Computed values

- rhombohedral Zn3IO6 (No. 146): evGW0 computed E_gap 3.20 eV
- orthorhombic Be5Sb2Te4 (No. 20): r2SCAN+rVV10 bulk elastic modulus 57 GPa
- monoclinic SiSe2 (No. 14): HSE06+D3 computed minimum direct band gap 3.18 eV, computed band gap in the presence of spin-orbit coupling 3.11 eV, ρ 4.04 g cm⁻³, energy relative to the most stable decomposition products 6 meV/atom; vs measured: SiSe2 (phase not stated): band gap 2.4 eV, density 3.665 g/cm³
- orthorhombic InBiO3 (No. 62): r²SCAN computed E_gap 2.55 eV
- tetragonal Ga10ZnPdTi4 (No. 123): r²SCAN ΔH_f -0.46 eV/atom
- orthorhombic AlZnPSe (No. 31): r2SCAN+rVV10 V/N 21.3 Å3/atom
- HfMnGe (Pnma): r²SCAN net spin moment 0.00 Bohr magnetons per atom
- Rb2LaSb4O12F (C2/m): r2SCAN+rVV10 V/N 17.1 Å3/atom